## interstitial F at the Σ11 (113)[1-10] symmetric tilt grain boundary in fluorite CoSi2, 1.07 solute atoms per nm²
RPBE results
remark: not checked against measurements
lowest segregation energy relative to the same kind of site in bulk CoSi<sub>2</sub> (negative if bound): -2.62 eV